DFT results

r2SCAN run on RuAl (ruthenium monoaluminide) (Pm3̄m, no. 221), freestanding NW (wire axis ∥ [110], D = 0.57 nm), 8 atoms per unit cell, composition Al₄Ru₄ (remark: magnetic here, unlike the bulk, perhaps spuriously; functionals differ widely on its moments; its moments gain little, and may vanish with more k-points) finished: g(E_F), electronic density of states per atom at the Fermi level = 0.619 states/(eV atom)
PBEsol on rescaled r²SCAN geometries run on NiAl (Pm-3m), free-standing 1.21 nm thick (110) film, 6 atomic layers, with 8.6 N atoms/nm² adsorbed in an ordered layer on the top face finished: density of states at the Fermi energy per conductor atom = 0.516 states/(eV atom)
r²SCAN on PBEsol geometries run on CoSi₂ (cobalt disilicide) (Fm3̄m, no. 225), Ge randomly substituted for Si, 5.8 defects per 100 lattice sites, i.e. 9% of the Si sublattice finished: g(E_F), electronic density of states per atom at the Fermi level = 0.31 states/(eV atom)
PBEsol run on CoAl (cobalt monoaluminide) (Pm3̄m, no. 221), freestanding (110) thin film (t = 1.2 nm), 6 ML thick finished: g(E_F), electronic density of states per atom at the Fermi level = 0.504 states/(eV atom)
PBEsol on rescaled r²SCAN geometries run on Al (aluminium) (Fm3̄m, no. 225), freestanding NW (wire axis ∥ [100], D = 1.03 nm), 21-atom repeat unit finished: g(E_F), electronic density of states per atom at the Fermi level = 0.762 states/(eV atom)
r2SCAN run on RhAl (rhodium aluminide) (Pm3̄m, no. 221), freestanding (100) thin film (t = 1.94 nm), 13-atomic-layer slab with two Al-terminated surfaces (remark: magnetic here, unlike the bulk, perhaps spuriously) finished: g(E_F), electronic density of states per atom at the Fermi level = 0.322 states/(eV atom)
r²SCAN on PBEsol geometries run on IrAl (Pm3̄m, no. 221), random distribution of interstitial nitrogen, c = 2.8/100 per lattice site, initialized at the position found in a DFT site search (remark: the interstitials may not be on their most stable site; many interstitials left their starting site) finished: g(E_F), electronic density of states per atom at the Fermi level = 0.16 states/(eV atom)
LDA on PBEsol geometries run on MoSi2 (I4/mmm), randomly placed Mo atoms on Si sites, 5.8 per 100 lattice sites, or 9% of the Si sites (remark: run without spin, though such a defect may be magnetic) finished: g(E_F), electronic density of states per atom at the Fermi level = 0.27 states/(eV atom)
RPBE on rescaled r²SCAN geometries run on Cu (copper) (Fm3̄m, no. 225), freestanding (100) thin film (t = 0.72 nm), 4-atomic-layer slab, ordered N adsorption on the top side at a coverage of 7.8 × 10¹⁴ atoms/cm² finished: density of states at the Fermi energy per conductor atom = 0.277 states/(eV atom)
PBEsol on rescaled r²SCAN geometries run on CuAl₂ (copper dialuminide) (I4/mcm, no. 140), freestanding (100) thin film (t = 0.5 nm), 5 atomic planes, both surfaces truncated at the Al plane 1.09 Å above the next Al plane finished: g(E_F), electronic density of states per atom at the Fermi level = 0.531 states/(eV atom)
LDA on PBEsol geometries run on NiSi₂ (nickel disilicide) (Fm3̄m, no. 225), random distribution of interstitial nitrogen, c = 12.1/100 per lattice site (remark: not fully relaxed) finished: g(E_F), electronic density of states per atom at the Fermi level = 0.25 states/(eV atom)
LDA on PBEsol geometries run on a-Mo₈₀O₂₀, generated by melt quenching (remark: a learned potential made the glass) finished: total DOS per atom at the Fermi energy = 0.69 states/(eV atom)
PBEsol run on ZrN (zirconium mononitride) (Fm3̄m, no. 225), randomly distributed Zr vacancies, 12.0 defects per 100 lattice sites, i.e. 24% of the Zr sublattice finished: g(E_F), electronic density of states per atom at the Fermi level = 0.084 states/(eV atom)
r2SCAN run on WC (tungsten monocarbide) (P6̄m2, no. 187), freestanding NW (wire axis ∥ [0001], D = 0.87 nm), 16 atoms per unit cell, composition W₈C₈ (remark: magnetic here, unlike the bulk, perhaps spuriously) finished: g(E_F), electronic density of states per atom at the Fermi level = 0.493 states/(eV atom)
r²SCAN on PBEsol geometries run on Al₃Zr (zirconium trialuminide) (Pm3̄m, no. 221), randomly distributed Al vacancies, 5.8 defects per 100 lattice sites, i.e. 8% of the Al sublattice finished: g(E_F), electronic density of states per atom at the Fermi level = 0.29 states/(eV atom)
r2SCAN run on MoP (molybdenum monophosphide) (P6̄m2, no. 187), freestanding (0001) thin film (t = 0.8 nm), 5-atomic-layer slab, Mo termination on both surfaces, ordered F overlayer adsorbed on the upper one at a coverage of 5.5 atoms/nm² finished: density of states at the Fermi energy per conductor atom = 1.03 states/(eV atom)
r2SCAN run on PtSi (platinum monosilicide) (Pnma, no. 62), freestanding NW (wire axis ∥ [010], D = 0.57 nm), 6 atoms per unit cell, composition Pt₃Si₃ (remark: magnetic here, unlike the bulk, perhaps spuriously; another spin state competes) finished: g(E_F), electronic density of states per atom at the Fermi level = 0.623 states/(eV atom)
PBEsol run on ZrSi₂ (zirconium disilicide) (Cmcm, no. 63), random distribution of interstitial oxygen, c = 11.8/100 per lattice site finished: g(E_F), electronic density of states per atom at the Fermi level = 0.27 states/(eV atom)
r²SCAN on PBEsol geometries run on Ta (tantalum metal) (Im3̄m, no. 229), random distribution of interstitial carbon, c = 12.0/100 per lattice site finished: g(E_F), electronic density of states per atom at the Fermi level = 0.86 states/(eV atom)
LDA on PBEsol geometries run on a-Cu₂₀Al₈₀, generated by melt quenching (remark: a learned potential made the glass) finished: total DOS per atom at the Fermi energy = 0.39 states/(eV atom)
RPBE on rescaled r²SCAN geometries run on NiSi (Pnma), free-standing 1.5 nm diameter [100] nanowire, 76 atoms per repeat, as Ni38Si38 finished: g(E_F), electronic density of states per atom at the Fermi level = 0.232 states/(eV atom)
PBEsol on rescaled r²SCAN geometries run on RhSi (rhodium monosilicide) (P2₁3, no. 198), freestanding NW (wire axis ∥ [110], D = 0.86 nm), 30 atoms per unit cell, composition Rh₁₅Si₁₅ (remark: functionals differ widely on its moments) finished: g(E_F), electronic density of states per atom at the Fermi level = 0.541 states/(eV atom)
PBEsol run on amorphous Os2Al3, melt-quenched (remark: a learned potential made the glass) finished: total DOS per atom at the Fermi energy = 0.45 states/(eV atom), energy above the I4/mmm crystal = 0.312 eV/atom
r²SCAN on PBEsol geometries run on a-YSi, generated by melt quenching (remark: a learned potential made the glass) finished: total DOS per atom at the Fermi energy = 0.54 states/(eV atom), energy above the Cmcm crystal = 0.275 eV/atom
LDA on PBEsol geometries run on Ti₅Si₃ (pentatitanium trisilicide) (P6₃/mcm, no. 193), randomly distributed Si vacancies, 6.2 defects per 100 lattice sites, i.e. 17% of the Si sublattice (remark: run without spin, though such a defect may be magnetic) finished: g(E_F), electronic density of states per atom at the Fermi level = 0.87 states/(eV atom)
PBEsol on rescaled r²SCAN geometries run on NbAs (niobium monoarsenide) (I4₁md, no. 109), freestanding NW (wire axis ∥ [110], D = 0.43 nm), 4 atoms per unit cell, composition Nb₂As₂ finished: g(E_F), electronic density of states per atom at the Fermi level = 0.568 states/(eV atom)
r²SCAN on PBEsol geometries run on Ir (Fm-3m), randomly placed Al atoms on Ir sites, 12.0 per 100 lattice sites finished: g(E_F), electronic density of states per atom at the Fermi level = 0.79 states/(eV atom)
PBEsol run on PtAl (P2₁3, no. 198), Al randomly substituted for Pt, 6.2 defects per 100 lattice sites, i.e. 12% of the Pt sublattice finished: g(E_F), electronic density of states per atom at the Fermi level = 0.25 states/(eV atom)
r²SCAN on PBEsol geometries run on amorphous Ir80N20, melt-quenched (remark: some light atoms bonded to each other; a learned potential made the glass) finished: total DOS per atom at the Fermi energy = 0.83 states/(eV atom)
PBEsol run on a-Al₂Sc, generated by melt quenching (remark: a learned potential made the glass) finished: total DOS per atom at the Fermi energy = 0.66 states/(eV atom), energy above the Fd-3m crystal = 0.209 eV/atom
r2SCAN run on TiSi₂ (titanium disilicide) (Fddd, no. 70), freestanding NW (wire axis ∥ [100], D = 0.95 nm), axes chosen so that a < b < c, 24-atom Ti₈Si₁₆ repeat unit (remark: partly reconstructed from the ideal cut; magnetic here, unlike the bulk, perhaps spuriously; functionals differ widely on its moments; its moments gain little, and may vanish with more k-points) finished: g(E_F), electronic density of states per atom at the Fermi level = 0.492 states/(eV atom)
r2SCAN run on IrSi (iridium monosilicide) (Pnma, no. 62), freestanding (101) thin film (t = 0.42 nm), 6-atomic-layer slab, Ir-terminated on both sides, unrelaxed spacing of 0.21 Å to the subsurface Si layer (remark: partly reconstructed from the ideal cut) finished: g(E_F), electronic density of states per atom at the Fermi level = 0.401 states/(eV atom)